DFT results

AuKGeS3 (P21/c, no. 14)
functional: r2SCAN+rVV10
shortest Ge–S bond length: 2.21 Å
shortest Au–S bond length: 2.30 Å
shortest K–S bond length: 3.19 Å

AgSrSbTe3 (P21/m, no. 11)
functional: r2SCAN+rVV10
closest Ag–Ag contact distance: 2.86 Å
shortest Ag–Te bond length: 2.89 Å
shortest Sb–Te bond length: 2.99 Å
shortest Sr–Te bond length: 3.35 Å

weberite-type TaDy3O7 (C2221, no. 20)
functional: r²SCAN
shortest Ta–O bond length: 1.92 Å
shortest Dy–O bond length: 2.21 Å

Pu2CaF7 (R-3m, no. 166)
functional: r2SCAN+U
shortest Ca–F bond length: 2.28 Å
shortest Pu–F bond length: 2.29 Å

SnCuNiMg (F-43m, no. 216)
functional: r²SCAN
shortest Cu–Sn bond length: 2.69 Å
shortest Mg–Ni bond length: 2.69 Å
shortest Ni–Sn bond length: 2.69 Å

K2NiCO7P (P21/m, no. 11)
functional: r2SCAN+U
shortest C–O bond length: 1.23 Å
shortest P–O bond length: 1.54 Å
shortest Ni–O bond length: 1.91 Å
shortest K–O bond length: 2.54 Å

NaFe2Mo3O12 (P-1)
functional: r2SCAN+U
shortest Mo–O bond length: 1.72 Å
shortest Fe–O bond length: 1.96 Å
shortest Na–O bond length: 2.24 Å

CrMo3B4 (Imm2, no. 44)
functional: r²SCAN
closest B–B contact distance: 1.85 Å
shortest Cr–B bond length: 2.21 Å
shortest Mo–B bond length: 2.28 Å

Cu2IrBa (R-3m, no. 166)
functional: r²SCAN
shortest Ir–Cu bond length: 2.50 Å
shortest Ba–Cu bond length: 3.00 Å

LaRb3Sb2O8 (P-3m1, no. 164)
functional: r²SCAN
shortest Sb–O bond length: 1.84 Å
shortest La–O bond length: 2.39 Å
shortest Rb–O bond length: 2.60 Å

La4Sb2Te (I-42d, no. 122)
functional: r2SCAN+rVV10
shortest La–Sb bond length: 3.20 Å
shortest La–Te bond length: 3.21 Å

PbVO5SeF (Pbca, no. 61)
functional: r²SCAN
shortest V–O bond length: 1.62 Å
shortest Se–O bond length: 1.67 Å
shortest V–F bond length: 2.01 Å
shortest Pb–O bond length: 2.48 Å